First-principles data

## monoclinic BaCrSeO6 (C2, monoclinic)
mBJ results
largest local magnetic moment (spin contribution): 1.713 Bohr magnetons

## orthorhombic intermetallic YAuAgGa (Imm2, orthorhombic)
rev-vdW-DF2 results
DOS within ~0.4 eV of EF: 0.367 states/eV per atom